Calculations on the transition state of the gas-phase protolysis Ga(CH3)I2 + HI → GaI3 + CH4 (singlet path) with ωB97X-D3(BJ) yield a breaking Ga–C bond length of 2.07 Å, a Ga-C Mayer bond order (breaking bond) of 0.79, a breaking H–I bond length of 1.82 Å, a H-I Mayer bond order (breaking bond) of 0.58, an incipient Ga–I bond distance of 2.75 Å and a forming-bond Ga-I Mayer BO of 0.50.